Simulation summary

- bare Mo(110), reaction toluidine → C7H8N* + H* (by N-H scission; toluidine = p-toluidine), 1.12 nm² cell: optB88-vdW//r2SCAN+rVV10 (remark: not checked against measurements) reaction energy to the adsorbed products relative to the separated reactants (annealed surface) -3.27 eV